| Crystal | Symmetry | Theory | net spin moment [Bohr magnetons per atom] |
|---|---|---|---|
| CuRhH2 | P-4m2 | r2SCAN | 0.00 |